DFT results

At the r2SCAN meta-GGA level, a LaZn2GaAl(001) slab (Imm2) (Zn-terminated, with ZnAl beneath) shows a work function φ of 4.05 eV. At the r2SCAN meta-GGA level, the (010) surface of La3Ni4Al2 (C2/m) (ending in La3Ni4Al2 over La3Ni4Al2) shows a work function φ of 3.22 eV. According to r2SCAN meta-GGA, an AlCr4Se8(111) slab (F-43m) (Cr-terminated, with 3 Se beneath) has a work function φ of 4.64 eV. At the r2SCAN meta-GGA level, a Heusler Pd2MnAl(110) slab (Fm-3m) (Pd2MnAl-terminated, with Pd2MnAl beneath) shows a work function φ of 4.56 eV. According to r2SCAN meta-GGA, a Sr2CaAg2(201) slab (P4/mbm) (Ag-terminated, with Sr beneath) has a work function φ of 2.80 eV. At the r2SCAN meta-GGA level, a LaPdAs(0001) slab (P63/mmc) (terminated by half a layer of La, with PdAs beneath) shows a work function φ of 2.02 eV. According to r2SCAN meta-GGA, a L12 Cu3Al(110) slab (terminated by 2 Cu, with CuAl beneath) has a work function φ of 4.41 eV. At the r2SCAN+rVV10 level, a Bi8Se9(0001) slab (R-3m) (Se-terminated, with Bi, Se, Bi, Se and Bi beneath) shows a work function φ of 4.85 eV.